{"compound": "natrotantite (Na2Ta4O11)", "method": "r²SCAN", "hole eff. mass (ab plane) [m_e]": 3.0, "hole effective mass along the c axis [m_e]": 8.6}
{"compound": "Cs2Rb3KF6", "space_group": "C2/m", "method": "r²SCAN", "mh* along b [m_e]": 2.3, "mh* (2° from c) [m_e]": 2.5, "hole eff. mass (2° from bc-plane normal) [m_e]": 17}
{"compound": "ReTe2Cl12", "space_group": "P-1", "method": "r2SCAN+rVV10", "hole eff. mass (a direction) [m_e]": 2.3}
{"compound": "K3Y3NpSe8", "space_group": "R-3m", "method": "r2SCAN+rVV10", "hole eff. mass (ab plane) [m_e]": 4.1}
{"compound": "LaCeGeCl2", "space_group": "P3m1", "method": "r2SCAN+rVV10", "hole eff. mass (ab plane) [m_e]": 50}
{"compound": "Ba2NiZrS5", "space_group": "Cmc21", "method": "r2SCAN+rVV10", "hole eff. mass (a direction) [m_e]": 0.34, "hole effective mass along the c axis [m_e]": 1.9, "mh* along b [m_e]": 2.3}
{"compound": "NaGaSiO4", "space_group": "P63", "method": "r²SCAN", "hole effective mass along the c axis [m_e]": 9.1}
{"compound": "Rb3Cd2Cl2F5", "space_group": "I4/mmm", "method": "r²SCAN", "hole eff. mass (ab plane) [m_e]": 2.9, "hole effective mass along the c axis [m_e]": 19}